Formula & System & Functional & Remark & Result \\
\hline
Ir(Me-amd)(CO)2 adsorbed on Ir(111) precovered with 7.4 O per nm² & 1.61 nm² cell, Me-amd: N,N'-dimethylacetamidinate & RPBE//rev-vdW-DF2 & the same calculation in rev-vdW-DF2 missed its lab check on clean surfaces & adsorption energy (negative if bound) 0.68 eV; change in adsorption energy from the clean surface (positive if weaker) 2.14 eV \\
CH$_{3}$OH on the (321) surface of molybdenum precovered with 1.2 C$_{6}$H$_{6}$ species per nm² & 1.67 nm² cell & RPBE//rev-vdW-DF2 & the same calculation in rev-vdW-DF2 missed its lab check on clean surfaces & adsorption energy (negative if bound) -0.38 eV \\
Si$_{2}$H$_{6}$ adsorbate on the silicon-terminated (10$\bar{1}$2) face of NbSi$_{2}$ already covered by 13.7 additional silicon atoms per square nanometer & 1.53 nm² cell & rev-vdW-DF2 & this method missed its lab check on clean surfaces; the layer has a lower arrangement that the search missed & adsorption energy (negative if bound) -0.45 eV \\
PH$_{3}$ on alpha-Al$_{2}$O$_{3}$(1$\bar{1}$02) bearing 4.1 singly coordinated OH and 4.1 bridging OH per nm² & coverage 0.82 per nm², intact & HSE06-D3//r2SCAN+rVV10 & not checked against measurements & adsorption energy (negative if bound) -1.05 eV \\
chd adsorbed on Rh(111) precovered with 9.9 F per nm² & 1.01 nm² cell, chd: 1,3-cyclohexadiene & r2SCAN+rVV10//rev-vdW-DF2 & the same calculation in rev-vdW-DF2 missed its lab check on clean surfaces; the slab's lower magnetic state isn't used & adsorption energy (negative if bound) -2.89 eV; change in adsorption energy from the clean surface (positive if weaker) -0.07 eV \\
Ru(CO)$_{4}$ adsorbate on the aluminum-terminated (100) face of RuAl already covered by 14.9 additional aluminum atoms per square nanometer & 1.07 nm² cell & optB88-vdW//rev-vdW-DF2 & the same calculation in rev-vdW-DF2 missed its lab check on clean surfaces; the layer is metastable & adsorption energy (negative if bound) -3.23 eV \\
MeOH adsorbed on β-Si3N4(0001) with 6.0 Si-H and 6.0 NH per nm² & coverage 0.67 per nm², intact & ωB97M-V//r2SCAN+rVV10 & not checked against measurements & adsorption energy (negative if bound) -0.49 eV \\
CO adsorbed on O-precovered (17.0 nm⁻²) Si-terminated Mo$_{3}$Si(110) & 1.35 nm² cell & r2SCAN+rVV10//rev-vdW-DF2 & the same calculation in rev-vdW-DF2 missed its lab check on clean surfaces; the surface itself rearranges; the layer rearranges into a lower form than its reference; the search may have missed a lower arrangement of the layer; may include a further rebuilding of the surface & adsorption energy (negative if bound) -0.86 eV; change in adsorption energy from the clean surface (positive if weaker) 0.86 eV \\
Si$_{2}$H$_{6}$ adsorbed on the clean Al(111) surface & coverage 0.91 per nm², intact & r2SCAN+rVV10 & this method missed its lab check & adsorption energy (negative if bound) -0.29 eV \\
W(NtBu)2(NMe2)2 adsorbed on bare Pt(111) & coverage 0.60 per nm², intact & rev-vdW-DF2 & the same calculation in r2SCAN+rVV10 missed its lab check & adsorption energy (negative if bound) -3.18 eV \\
XeF$_{2}$ on the 2×1 Ge(100) surface, each dimer half OH- and half H-terminated, with the OH ends all on one side of the row & coverage 0.78 per nm², intact & rev-vdW-DF2//r2SCAN+rVV10 & not checked against measurements; at best metastable, as a reacted form is lower in r2SCAN+rVV10 & adsorption energy (negative if bound) -0.42 eV \\
AlI adsorbed on θ-CuAl$_{2}$(101) (Al/Cu-terminated) & - & optB88-vdW//rev-vdW-DF2 & the same calculation in rev-vdW-DF2 missed its lab check & adsorption energy (negative if bound) -1.91 eV; formation energy (against Al(s), HI(g) and H2(g)) -1.59 eV \\
N$_{2}$O on aminated m-HfO$_{2}$(001) (3.8 bridging NH$_{2}$ and 3.8 bridging OH per nm²) & coverage 0.95 per nm², intact & r2SCAN+rVV10 & not checked against measurements; the surface is metastable, as it has a lower form & adsorption energy (negative if bound) -0.39 eV \\
AlH$_{2}$I adsorbed on Al-terminated D023-ZrAl$_{3}$(110) & - & RPBE//rev-vdW-DF2 & the same calculation in rev-vdW-DF2 missed its lab check & adsorption energy (negative if bound) -1.77 eV; formation energy (against Al(s), HI(g) and H2(g)) -1.89 eV \\
InMe3 adsorbed on Si(111), with one F on each top Si atom & coverage 0.87 per nm², intact & rev-vdW-DF2//r2SCAN+rVV10 & not checked against measurements; an idealized termination & adsorption energy (negative if bound) -0.30 eV \\
SiH2(NHtBu)2 adsorbed on a free monolayer of WS2 & coverage 0.72 per nm², intact & r2SCAN+rVV10 & not checked against measurements & adsorption energy (negative if bound) -0.65 eV \\
CHF$_{3}$ on clean In$_{0.5}$Ga$_{0.5}$As(110) & coverage 0.69 per nm², intact & rev-vdW-DF2//r2SCAN+rVV10 & the same calculation in r2SCAN+rVV10 missed its lab check; the alloy is an ordered stand-in & adsorption energy (negative if bound) -0.21 eV \\
Ru(acac)3 adsorbed on Ru(10-15) precovered with 4.1 CH3 per nm² & 1.69 nm² cell, acac: acetylacetonate & optB88-vdW//rev-vdW-DF2 & the same calculation in rev-vdW-DF2 missed its lab check on clean surfaces & adsorption energy (negative if bound) -3.34 eV; change in adsorption energy from the clean surface (positive if weaker) 2.29 eV \\
W-precovered (18.5 atoms/nm²) Si termination of tetragonal WSi$_{2}$(112) with one I adatom added & 1.24 nm² cell & optB88-vdW//rev-vdW-DF2 & the same calculation in rev-vdW-DF2 missed its lab check on clean surfaces; the layer is metastable & adsorption energy (negative if bound) -4.35 eV; change in adsorption energy from the clean surface (positive if weaker) -1.59 eV \\
MoF$_{6}$ on clean GaN(10$\bar{1}$0) & coverage 1.01 per nm², intact & rev-vdW-DF2//r2SCAN+rVV10 & not checked against measurements & adsorption energy (negative if bound) -2.30 eV \\
atomic Br adsorbed on Si-terminated tetragonal MoSi2(112) precovered with 12.1 O per nm² & 1.24 nm² cell & rev-vdW-DF2 & this method missed its lab check on clean surfaces; the surface itself rearranges; the layer rearranges into a higher form than its reference, and a lower one may exist; the layer has a lower arrangement that the search missed; may include a further rebuilding of the surface & adsorption energy (negative if bound) -3.25 eV; change in adsorption energy from the clean surface (positive if weaker) 0.00 eV \\
PH$_{3}$ on the SrO-terminated, hydroxylated tetragonal SrTiO$_{3}$(001) surface (3.3 nm⁻² OH bridging two Sr atoms, 3.3 nm⁻² lattice OH) & coverage 0.83 per nm², intact & rev-vdW-DF2//r2SCAN+rVV10 & not checked against measurements; the real surface's reconstruction is left out; the surface is metastable, as it has a lower form & adsorption energy (negative if bound) -0.35 eV \\
CoCp2 adsorbed on bare bixbyite Y2O3(111) & coverage 0.52 per nm², intact & RPBE-D3//r2SCAN+rVV10 & not checked against measurements; partly dissociated, with a bond stretched by over 18% & adsorption energy (negative if bound) -0.89 eV \\
PF3 adsorbed on Ru/Si-terminated CsCl-type RuSi(110) precovered with 14.4 Si per nm² & 0.97 nm² cell & rev-vdW-DF2 & this method missed its lab check on clean surfaces; an adsorbed state may be short-lived & adsorption energy (negative if bound) -0.24 eV \\
Al(CH$_{3}$)$_{2}$Cl adsorbed on (110)-oriented, Al/Ni-terminated NiAl after prior adsorption of 3.2 CH$_{2}$CHCH$_{2}$ per nm² & 0.94 nm² cell & RPBE//rev-vdW-DF2 & the same calculation in rev-vdW-DF2 missed its lab check on clean surfaces & adsorption energy (negative if bound) 0.52 eV; change in adsorption energy from the clean surface (positive if weaker) 0.77 eV \\
SiH2Cl2 adsorbed on Si-terminated IrSi(011) (axes b < a < c) precovered with 2.5 CH2CHCH2 per nm² & 1.57 nm² cell & RPBE//rev-vdW-DF2 & the same calculation in rev-vdW-DF2 missed its lab check on clean surfaces & adsorption energy (negative if bound) 0.23 eV \\
pyridine adsorbed on fluorinated anatase TiO2(001), with 4.7 terminal F per nm² & coverage 0.78 per nm², intact & r2SCAN+rVV10 & not checked against measurements; the real surface's reconstruction is left out & adsorption energy (negative if bound) -1.46 eV \\
Co(iPr-dad)2 adsorbed on Si-terminated CoSi2(111) precovered with 6.1 Co per nm² & 1.49 nm² cell, iPr-dad: 1,4-diisopropyl-1,4-diazabutadiene & RPBE//rev-vdW-DF2 & the same calculation in rev-vdW-DF2 missed its lab check on clean surfaces & adsorption energy (negative if bound) 0.19 eV \\
N$_{2}$O adsorbed on the clean Cu(100) surface & coverage 0.99 per nm², intact & rev-vdW-DF2 & the same calculation in r2SCAN+rVV10 missed its lab check; at best metastable, as a reacted form is lower in r2SCAN+rVV10 & adsorption energy (negative if bound) -0.22 eV \\
adsorbed TaBr$_{5}$ on the silicon-terminated (10$\bar{1}$2) surface of TaSi$_{2}$ already bearing 6.5 CH$_{3}$ per square nanometer & 1.53 nm² cell & optB88-vdW//rev-vdW-DF2 & the same calculation in rev-vdW-DF2 missed its lab check on clean surfaces; the surface itself rearranges & adsorption energy (negative if bound) -0.90 eV \\
CH$_{3}$ on Co/Si-terminated CoSi(100) with preadsorbed Cp (1.9 nm⁻²) & 1.56 nm² cell & rev-vdW-DF2 & this method missed its lab check on clean surfaces & adsorption energy (negative if bound) -2.23 eV \\
Ta(NMe2)5 adsorbed on fluorinated β-Ga2O3(010), with 2.9 terminal F and 8.7 bridging F per nm² & coverage 0.73 per nm², intact & RPBE-D3//r2SCAN+rVV10 & not checked against measurements; partly dissociated, with a bond stretched by over 18%; the surface is metastable, as it has a lower form; a bond of the surface opens & adsorption energy (negative if bound) -2.17 eV \\